crystal & theory & result \\
\hline
O2 on Be(0001) precovered with 1/2 ML O & HSE06 (VASP) & O2 dissociation barrier 0.00 eV; dissociative ΔE_ads of O2 -12.2 eV; work function before O2 adsorption 3.52 eV \\
O2 on Ru(0001) precovered with 1/4 ML O & BEEF-vdW (Quantum ESPRESSO) & O2 dissociation barrier 0.00 eV; dissociative ΔE_ads of O2 -4.00 eV; work function before O2 adsorption 5.40 eV \\
O2 on the rhenium (0001) surface at an oxygen coverage of 3/8 monolayer (oxygen placed away from the pair) & PET-MAD (a learned potential) & O2 dissociation barrier 0.00 eV; dissociative ΔE_ads of O2 -8.88 eV \\
O2 on W(110) precovered with 3/4 ML O under +2% strain & r²SCAN (VASP) & O2 dissociation barrier 0.00 eV; dissociative ΔE_ads of O2 -7.55 eV; work function before O2 adsorption 5.77 eV \\
O2 on the platinum (111) surface at an oxygen coverage of 3/8 monolayer (oxygen placed away from the pair) & r²SCAN (our DFT code, free layers: 2, layers: 4) & O2 dissociation barrier 0.49 eV; dissociative ΔE_ads of O2 -0.565 eV; work function before O2 adsorption 5.96 eV \\
O2 on 1 ML Pt/Pd(111) at an oxygen coverage of 1/2 ML & PET-MAD (a learned potential) & O2 dissociation barrier 0.14 eV; dissociative ΔE_ads of O2 -0.759 eV \\
O2 on the bare Co(0001) surface strained by +3% & PET-MAD (a learned potential) & O2 dissociation barrier 0.00 eV; dissociative ΔE_ads of O2 -8.32 eV \\